DFT results

Calculations on P substituting for S (site 1 of 2) in In3Se2S2 (R3m) (1 in 8) with LDA yield an energy of substitution of 0.70 eV.
With rVV10, we obtain for the point defect N_Se (next to 2 Pd and 1 Sn) in PdSe4Sn (C2/m, #12) (1 in 24) an energy of substitution of 3.19 eV.
With HSE06, we obtain for the point defect Se_Te in Ag2SrTe2 (I4/mmm, #139) (1 in 18) an energy of substitution of -0.20 eV.
With r²SCAN+SOC, we obtain for the point defect Zn_Ag in Ag2CdS4Sn (Pmn2_1, #31) (1 in 8) (remark: doubtful: it includes the strain energy of another functional's geometry) an energy of substitution of -0.28 eV.